DFT results

CsGeClI2 in P4/mmm | PET-MAD-S 1.6 (machine-learned potential) (remark: without LO-TO splitting) | highest Γ-point phonon frequency: 83 1/cm
AlNbO4 in Cmmm, +3% uniaxial strain along [001], other dimensions held | PBE (remark: without LO-TO splitting) | highest Γ-point phonon frequency: 785 1/cm
Bi2Se3, 2D form | LDA (remark: without LO-TO splitting) | highest Γ-point phonon frequency: 187 1/cm
Zn2SeTe in No. 156, at a pressure of 6 GPa | PBEsol (remark: without LO-TO splitting) | highest Γ-point phonon frequency: 246 1/cm
Ta2NbO6 in No. 164, (0001) in-plane biaxial strain of +2.4%, no out-of-plane cell relaxation | PBE (remark: without LO-TO splitting) | highest Γ-point phonon frequency: 550 1/cm
Pd4SrBaAs4 in No. 12 | PET-OMAD-S (machine-learned potential) (remark: without LO-TO splitting) | highest Γ-point phonon frequency: 198 1/cm
BAs, 2D form | LDA (remark: without LO-TO splitting) | highest Γ-point phonon frequency: 846 1/cm
AcI3 in No. 176 | r²SCAN+D4 (remark: without LO-TO splitting) | highest Γ-point phonon frequency: 114 1/cm